Computed values

Q: What does r²SCAN+rVV10 give for orthorhombic antipolar HfO2 (space group No. 61, Pbca) containing gadolinium on 12.5% of its cation sites and charge-balancing oxygen vacancies on 3.12% of its O sites (clamped to the polar phase's (111) plane at 0% biaxial strain, in its own lowest orientation, one quasi-random Hf28Gd4O62 cell)?
A: The average effective coordination number of Gd is 6.7, the mean bond length at Gd sites is 2.313 Å, the average effective coordination number of Hf is 6.6, the mean bond length at Hf sites is 2.125 Å, the average effective coordination number of O is 3.4 and the mean bond length at O sites is 2.137 Å.